Calculated properties

r2SCAN-D4//ωB97X-D3(BJ) run on reactant complex of the gas-phase reaction HfCpCl3 + SiF(OSiH3)3 → HfCpCl2F + SiCl(OSiH3)3, singlet; second reactant: a molecular model of a fluoride; surface modeled: silica (remark: not checked against measurements) finished: enthalpy relative to the separated reactants at 298 K = -23.4 kJ mol⁻¹
r2SCAN-D4/SMD//B3LYP-D4 run on oxidation of the Si–Si bond in the silicon cluster model Si(SiH3)2(OH)-SiH3 by HO2⁻ in aqueous solution, extra explicit H2O: 2, etchant: 1 mol/L, reaction type: multistep oxidation (remark: this method missed its lab check; the change with temperature is unreliable) finished: base-10 logarithm of the per-bond Eyring rate in s⁻¹ at 80 °C and an etchant concentration of 1 mol L⁻¹ = 8.5
r2SCAN+rVV10//rev-vdW-DF2 run on the reaction BHN(CH3)2* → BN(CH3)2* + H* on Mo(321) (remark: the same calculation in rev-vdW-DF2 missed its lab check) finished: activation barrier relative to the adsorbed reactant = 0.15 eV
transition-state theory on HSE06-D3(BJ)//r2SCAN+rVV10 run on Cu native-oxide surrogate, Cu2O(100) with 5.6 bridging OH per square nanometer, reaction MoO2Br2 → MoO2Br* + Br* (with one of the surface's OH pulled off it and onto the Mo), 1.43 nm² slab cell, gas phase at 10 Pa (remark: r2SCAN+rVV10 missed its lab check on sticking probabilities; an electron probably moves on adsorption) finished: activation energy of the reaction from the adsorbed state, from the local Arrhenius slope at 250 °C = 0.46 eV, lg(k/s⁻¹) for the reaction starting from the adsorbed state, 250 °C = 8.4, log₁₀ of the forward reaction rate per surface site (s⁻¹) at 250 °C, back reaction ignored = 4.1
a collision-limit estimate on r2SCAN-D4//PBE0-D3(BJ) run on the gas-phase reaction AsMe2(OMe) → AsMe2 + OMe (remark: not checked against measurements) finished: log10 of the upper limit to the high-pressure-limit rate constant (s⁻¹) at 200 °C = -12.1, log10 of the upper limit to the high-pressure-limit rate constant (s⁻¹) at 300 °C = -6.7, log10 of the upper limit to the high-pressure-limit rate constant (s⁻¹) at 400 °C = -3.0
r2SCAN+rVV10 run on non-polar orthorhombic HfO2 (space group Pbcn) doped with 6.25 cat.% Bi and charge-balanced by oxygen vacancies on 1.56% of oxygen sites, fully relaxed, single Hf30Bi2O63 SQS finished: cell volume divided by the number of cation sites = 36.32 Å^3
r2SCAN with half a core hole run on amorphous Ga2O3, O atom (neighbours Ga at 1.81 Å (which has 4 O), Ga at 1.81 Å (4 O); 2.89 Å from the defect) at an O vacancy (charge 0; the missing O was bonded to 3 Ga; nearest metals Ga at 1.4 Å, Ga at 1.5 Å, Ga at 2.3 Å, Ga at 3.2 Å and Ga at 3.6 Å) (remark: such values missed their lab check; a learned potential made the glass) finished: ΔE_onset (O K-edge XAS, relative to the same atom without the defect) = -0.89 eV, shift in the center of gravity of the O K-edge absorption relative to the same atom without the defect = -0.61 eV
r2SCAN+rVV10 run on NF3 adsorbate on a substrate-free MoS2 monolayer, molecular adsorbate, areal density 0.72 nm⁻² (remark: not checked against measurements) finished: adsorbate binding energy Eb (more negative = stronger binding) = -0.17 eV
ωB97M-V//ωB97X-D3(BJ) run on the gas-phase dissociative electron attachment e⁻ + SiBr(OMe) → SiBr⁻ + OCH3 (remark: not checked against measurements) finished: thermochemical threshold at 0 K = 3.54 eV
scalar-relativistic r2SCAN run on vanadium–bromine neutral-atom pair in isolation, lowest-lying state found, rV(r)/(Z_1Z_2) in atomic units (remark: not checked against measurements) finished: ratio of the interatomic potential to the unscreened nuclear Coulomb repulsion at 0.6 Å = 0.0395, ratio of the interatomic potential to the unscreened nuclear Coulomb repulsion at 0.7 Å = 0.0282, ratio of the interatomic potential to the unscreened nuclear Coulomb repulsion at 0.8 Å = 0.0203
r2SCAN meta-GGA run on a Ge dangling bond (backed by three Ge) with added F near the interface of Al2O3 on Ge(001), 0.3 Å into the Ge from interface 1, the upper (001) face of Ge against Al2O3 (remark: one site in one model; includes a wider rearrangement of the stack; the site was built around H, so may be tight; a lower structure may be missing; the passivant also bonds to other atoms; not checked against measurements) finished: binding energy relative to an isolated F atom with the Fermi level at the Ge valence band maximum (positive = bound) = 4.08 eV, binding energy relative to an isolated F atom with the Fermi level at Ge midgap (positive = bound) = 4.21 eV, BE relative to gas-phase atomic F (EC − EF = 0 in Ge, positive = favorable binding) = 4.35 eV
r2SCAN+rVV10 run on WOCl4(ads) on clean Cu(111), molecular adsorbate, areal density 1.14 nm⁻² (remark: partly dissociated, with a bond stretched by over 18%) finished: net Bader charge of the adsorbate = -1.01 e, work function change upon adsorption = 0.58 eV, absolute net spin population of the adsorbate from Hirshfeld analysis = 0.86 μB